Computed values

Cl⁻ formation from gas-phase SiCl3(OAc)⁻ by neutral loss of SiCl2(OAc) by ωB97M-V//ωB97X-D3(BJ) (remark: not checked against measurements) => dissociation energy at 0 K 1.77 eV